Task: estimate the HSE06+D3 result for YTeBr [Pmmn, orthorhombic] (biaxial ε∥ = +2%, (001) plane).
Answer: distance from Y to its farthest first-shell neighbor 3.105 Å and strain component in the direction normal to (001) -1.052 %